Computed values

| crystal | symmetry | system | functional | r_min(Cr–As), charge state q = +1 [Å] | displacement of Cr from the lattice site in charge state +1 [Å] | r_min(Cr–As), charge state q = 0 [Å] | displacement of Cr from the lattice site in charge state 0 [Å] | r_min(Cr–As), charge state q = -1 [Å] | displacement of Cr from the lattice site in charge state -1 [Å] |
|---|---|---|---|---|---|---|---|---|---|
| ordered Ga0.875Al0.125As | F-43m | Cr replacing Al, ordered alloy | HSE06 | 2.44 | 0.06 | 2.46 | 0.04 | 2.47 | 0.05 |